Simulation summary

Calculations on In12PdY4 in Im-3m with r2SCAN yield an unscreened plasma frequency of 3.07 eV, an rms Fermi velocity ⟨v_F²⟩^(1/2) of 5.97 ×10⁵ m/s and a ρ0 × λ of 34.0 ×10⁻¹⁶ Ω m². Calculations on AlRuMnTa in P4mm with r2SCAN yield an interband ε2 at 3 eV of 18 and an interband ε2 at 5 eV of 13. With r2SCAN, we obtain for MoBiO4F in P2_1/c a K0 of 63 GPa. Calculations on Pd2ScF8 in C2/m with HSE06 yield a calculated band gap Eg of 0.00 eV. Calculations on ZnAgLaSr in P4mm with r2SCAN yield a hyperbolic spectral bandwidth Δ(ħω) of 0.00 eV and an average interband dielectric loss factor ε″ over the 800–2500 nm band of 40. With r2SCAN, we obtain for PdNi3Zr2HfAs4 in Pm a Bader volume averaged over Hf sites of 13.6 Å^3, a Bader volume averaged over Zr sites of 13.7 Å^3, a Bader volume averaged over Ni sites of 13.3 Å^3, a Bader volume averaged over Pd sites of 18.1 Å^3 and a Bader volume averaged over As sites of 20.9 Å^3. With r2SCAN, we obtain for Ti8CN2 in C2/m a normalized volume derivative of the magnetic moment, (V/M)(dM/dV) of 13.5 and a bulk modulus of 161 GPa. With r2SCAN, we obtain for the 121Sb Mössbauer spectrum of Pt4MnLa2Sb3 in P-4m2 a mean isomer shift δ with respect to InSb of 2.19 mm/s. With r2SCAN+rVV10, we obtain for C20H20Br2CuN4O4 in P-1 a mean Bader charge on nitrogen atoms of -1.35 e, a mean Bader charge on hydrogen atoms of 0.11 e, a mean Bader charge on copper atoms of 1.02 e, a mean Bader charge on carbon atoms of 0.42 e, a mean Bader charge on oxygen atoms of -1.25 e and a mean Bader charge on bromine atoms of -0.59 e. Calculations on Al8Fe2La in Pbam with r2SCAN yield a volume of 16.6 Å3/atom. With r2SCAN+rVV10, we obtain for LaCrTe3 in Pnma a shear modulus G of 34.0 GPa, a Young's modulus E of 85.9 GPa, a Poisson ratio of 0.26, a ρ of 6.82 g cm⁻³, a bulk modulus of 60.6 GPa and a universal anisotropy index (5G_V/GR + KV/KR − 6) of 0.33. Calculations on LaScGe in P4/nmm with r2SCAN yield an unscreened plasma frequency of 2.32 eV, an rms Fermi velocity ⟨v_F²⟩^(1/2) of 3.05 ×10⁵ m/s, a ρ0 × λ of 30.5 ×10⁻¹⁶ Ω m², a lowest Drude plasma frequency of 2.27 eV, a maximum Drude plasma frequency of 2.34 eV and a product of resistivity and electron mean free path along the most favourable axis of 30.2 ×10⁻¹⁶ Ω m². Calculations on Mg4ScSr in F-43m with r2SCAN yield a bare intraband plasma frequency ħω_p of 3.64 eV, a ħω of the lowest plasmon of 10.33 eV, a solar-weighted absorptance of an optically thick sample of 34 %, a fraction of daylight transmitted by a 10-nm-thick film of 31 % and an average interband dielectric loss factor ε″ over the 800–2500 nm band of 42. With r2SCAN, we obtain for trirutile lithium hexafluorogermanate an electron effective mass in the ab plane of 0.88 m0 and a me* along c of 0.82 m0. With r2SCAN, we obtain for YBi2Cu2O4Se2 in I4/mmm a shear modulus G of 39.8 GPa, a Young's modulus E of 101 GPa, a Poisson ratio of 0.27, a ρ of 7.65 g cm⁻³, a bulk modulus of 66.7 GPa and a universal anisotropy index (5G_V/GR + KV/KR − 6) of 0.83. With r2SCAN, we obtain for La6ZnSi2 in Immm a bare intraband plasma frequency ħω_p of 1.57 eV, a lowest principal unscreened plasma frequency of 1.17 eV, a ħω of the lowest plasmon of 12.19 eV, a −ε1/ε2 at 633 nm of 0.16, a solar-weighted absorptance of an optically thick sample of 40 % and a fraction of daylight transmitted by a 10-nm-thick film of 23 %.